Simulation summary

* Ge3Si7 in Imm2, under uniaxial strain of +0.5% in the [010] direction: HSE06 longest Ge bond length in the first coordination shell 2.434 Å, mean strain normal to the load axis -0.099 %